Calculated properties

When Sc8PdCu2 in C2/m is calculated with r2SCAN, the mean Bader basin volume (Sc) is 14.8 Å³, the mean Bader basin volume (Pd) is 40.3 Å³ and the mean Bader basin volume (Cu) is 34.0 Å³.
When monoclinic Mn₂Na₂Se₆Ti in C2/m is calculated with r2SCAN, the energy above hull is 4 meV/atom, the cohesive energy is 3.68 eV/atom and the density is 4.43 g/cm³.